Compound	Symmetry	Functional	Bulk modulus [GPa]
WMo7Br16Cl8	Cm, #8	r2SCAN+U+rVV10	14
BeCu<sub>2</sub>GeSe<sub>4</sub>	I-4	r2SCAN	72